r2SCAN run on CuAu-I ordered In0.5Ga0.5As, As-site O, In and Ga in alternate (001) planes (the real alloy is mostly random), charge +1, Cs symmetry, local vibrational mode: the highest of 2, mainly a stretch of Ga-O finished: harmonic ¹⁶O → ¹⁸O isotope shift for the defect O atom = -23.5 cm^-1
B2GP-PLYP-D3(BJ)//ωB97X-D3(BJ) run on gaseous Co(SiCl3)(CO)3, name: tricarbonyl(trichlorosilyl)cobalt (remark: not checked against measurements; spin-contaminated) finished: vertical electron affinity = 0.57 eV
HSE06 run on interface model 4 of SiO2 on Si(001), Si dangling bond (backed by three Si, a model of the Pb1 centre) near the interface, 0.8 Å into the Si from interface 2 (remark: one site in one model; shallow levels aren't counted) finished: most stable defect charge state with the Fermi energy at the top of the silicon valence band = 0.00 e, defect charge state with the Fermi level at the Si conduction band edge = -1 e
LAK on r2SCAN geometries run on amorphous Ga-Zn oxide (Ga:Zn = 1:2), O vacancy (charge +1; the missing O was bonded to 2 Ga and 2 Zn; nearest metals Ga at 1.7 Å, Zn at 2.4 Å, Zn at 2.7 Å, Ga at 2.9 Å and Zn at 3.3 Å) (remark: not checked against measurements; a learned potential made the glass; it may ionize in a larger cell; this form is never the stable one in HSE06) finished: standard deviation of the complete electron paramagnetic resonance line shape from hyperfine coupling to indium, gallium and hydrogen nuclei = 153.1 mT, rms width of the whole ESR spectrum from In, Ga and H hyperfine coupling with the dominant nucleus omitted = 1.3 mT, spin participation ratio (as a fraction of a cell of about 160 atoms) = 0.026